{"formula": "HgZnSeTe", "sg": "R3m", "case": "point defect Ga_Zn, 1 out of 7", "xc": "PW91", "remark": "doubtful: the moment doesn't fit the electron count, so bands are partly filled on this k-mesh", "net spin magnetization integrated over the cell [μB]": 0.772, "largest local magnetic moment (spin contribution) [μB]": 0.177}
{"formula": "HfTiSO", "sg": "P3m1", "case": "point defect V_O^×, 36-atom supercell", "xc": "DFT (PBEsol)", "remark": "doubtful", "net spin magnetization integrated over the cell [μB]": 0.197, "largest local magnetic moment (spin contribution) [μB]": 0.026}
{"formula": "LiCaIrH6", "sg": "F-43m", "case": "point defect Zn_Li, 1 out of 4", "xc": "DFT (PBE)", "remark": "doubtful", "net spin magnetization integrated over the cell [μB]": 0.234, "largest local magnetic moment (spin contribution) [μB]": 0.030}
{"formula": "Ge15Si", "sg": "P3m1", "case": "point defect V_Ge^× (site 3 of 15), 48-atom supercell", "xc": "HSE06 hybrid DFT", "remark": "doubtful: the moment doesn't fit the electron count, so bands are partly filled on this k-mesh", "net spin magnetization integrated over the cell [μB]": 1, "largest local magnetic moment (spin contribution) [μB]": 0.143}